{"compound": "tetragonal La8ZnBi5", "space_group": "I-4", "method": "r2SCAN+rVV10", "Js [T]": 0.040, "spin polarisation P(EF) [%]": 17}
{"compound": "monoclinic Ba2CuMgFe2F14", "space_group": "C2/c", "method": "r2SCAN+U", "Js [T]": 0.40}
{"compound": "trigonal KCaNpCl6", "space_group": "P-31c", "method": "r2SCAN+U", "Js [T]": 0.16}
{"compound": "trigonal Rb3CaCu2F9", "space_group": "P-3m1", "method": "r²SCAN", "Js [T]": 0.11, "spin polarisation P(EF) [%]": -100}
{"compound": "orthorhombic Na5CrBr8", "space_group": "Cmmm", "method": "r2SCAN+U+rVV10", "Js [T]": 0.090}
{"compound": "monoclinic Y3Co", "space_group": "C2/m", "method": "r²SCAN", "Js [T]": 0.060, "spin polarisation P(EF) [%]": 12}
{"compound": "monoclinic Ce3N2Te2", "space_group": "C2/m", "method": "r²SCAN", "Js [T]": 0.13, "spin polarisation P(EF) [%]": 100}
{"compound": "orthorhombic VFe14Co", "space_group": "Cmmm", "method": "r²SCAN", "Js [T]": 2.20, "spin polarisation P(EF) [%]": -45}